Computed values

(101) face of alpha-cristobalite SiO$_2$ with 2.4 O-bound trimethylsilyl groups and 2.4 OH groups per square nanometre, O atom (in COS; bonded to C, and to Si of the surface; accepting an H bond from O) of reacted COS (turned into C2H3OS (with CH3 from the slab, on Si)), coverage 0.61 per nm² by HSE06 ΔSCF on r2SCAN+rVV10 geometries (remark: its lab check passed, but had no case like this; one of several forms of this termination; other products may be lower) → BE(O 1s) relative to E$_{vac}$ of the surface prior to adsorption (single-line experimental calibration) 537.81 eV, O 1s relative binding energy (substrate line set to zero) 0.59 eV
HfO$_2$($\bar{1}$11) (monoclinic, hydroxylated, 2.3 terminal OH + 2.3 bridging OH + 2.3 H$_2$O per nm²), O atom (bonded to Mo, and to Hf of the surface) of intact adsorbed MoO2Cl2, coverage 0.76 per nm² by HSE06 ΔSCF on r2SCAN+rVV10 geometries (remark: its lab check passed, but had no case like this; a bond of the surface opens) → BE(O 1s) relative to E$_{vac}$ of the surface prior to adsorption (single-line experimental calibration) 535.78 eV, O 1s relative binding energy (substrate line set to zero) 1.06 eV
ZnO(0001) (wurtzite, hydroxylated, 5.6 bridging OH/nm²), surface O atom (bonded to H and 2 Zn; 0.2 Å above the adsorbate-free surface's top heavy atom; one of 2 alike) beside intact adsorbed pyridine, coverage 0.92 per nm² by PBEsol ΔSCF on r2SCAN+rVV10 geometries (remark: the slab has an unscreened polarization field; the slab's own field lowers the top's lines by roughly 0.2 eV against the substrate's; a bond of the surface opens) → BE(O 1s) relative to E$_{vac}$ of the surface prior to adsorption (single-line experimental calibration) 534.28 eV, O 1s relative binding energy (substrate line set to zero) 0.76 eV
hydroxylated α-Al$_2$O$_3$(0001) (15.3 bridging OH/nm²), surface O atom (bonded to H and 2 Al, and to Al of the adsorbate; 0.1 Å above the adsorbate-free surface's top heavy atom) beside the adsorbed product of the step O-H* + O-AlBr2* → (O)2AlBr* + HBr (earlier: AlBr3 monomer binds at O-H and loses Br as HBr), coverage 0.73 per nm² by HSE06 ΔSCF on r2SCAN+rVV10 geometries (remark: its lab check passed, but had no case like this; the product may have lower forms) → BE(O 1s) relative to E$_{vac}$ of the surface prior to adsorption (single-line experimental calibration) 536.98 eV, O 1s relative binding energy (substrate line set to zero) 2.83 eV
pristine rutile TiO$_2$(110), surface O atom (bonded to 2 Ti, and to Si of the adsorbate; 0.1 Å above the adsorbate-free surface's top heavy atom) beside the adsorbed product of the step SiH3(NiPr2) → SiH3* + NiPr2*, coverage 0.87 per nm² by r2SCAN ΔSCF on r2SCAN+rVV10 geometries (remark: its lab check passed, but had no case like this; the product may have lower forms) → BE(O 1s) relative to E$_{vac}$ of the surface prior to adsorption (single-line experimental calibration) 536.82 eV, O 1s relative binding energy (substrate line set to zero) 0.76 eV, initial-state contribution to the O 1s core-level shift relative to the substrate peak -0.10 eV, final-state contribution to the O 1s core-level shift relative to the substrate peak 0.86 eV
hydroxylated monoclinic ZrO$_2$($\bar{1}$11) surface (4.5 bridging OH/nm²), surface O atom (bonded to 3 Zr, and to Si of the adsorbate; 0.6 Å below the adsorbate-free surface's top heavy atom) beside intact adsorbed Si2Cl6, coverage 0.75 per nm² by HSE06 ΔSCF on r2SCAN+rVV10 geometries (remark: its lab check passed, but had no case like this; partly dissociated, with a bond stretched by over 18%; a bond of the surface opens) → BE(O 1s) relative to E$_{vac}$ of the surface prior to adsorption (single-line experimental calibration) 535.57 eV, O 1s relative binding energy (substrate line set to zero) 0.94 eV